We ran ωB97X-D3(BJ) on the NbBr5···(CH3)2NNH2 reactant complex on the gas-phase protonolysis pathway to Nb(CH3N(CH3)NH)Br4 + HBr (2S+1 = 1) and found that its d(H–Br) for the bond formed by the reaction is 2.69 Å and its Mayer bond order for the hydrogen–bromine bond established in the course of the reaction is 0.00. When the reactant complex of the gas-phase protolysis Ta(NH2)2Br3 + NH3 → Ta(NH2)3Br2 + HBr (singlet) is calculated with ωB97X-D3(BJ), the d(H–Br) for the bond formed by the reaction is 2.91 Å and the Mayer bond order for the hydrogen–bromine bond established in the course of the reaction is 0.00.